In₂Te₄S (No. 12) by r²SCAN0 (remark: doubtful: it includes the strain energy of another functional's geometry) -> In₂Te₅–In₂S₅ mixing energy (C2/m endmembers as reference) 141.3 meV atom⁻¹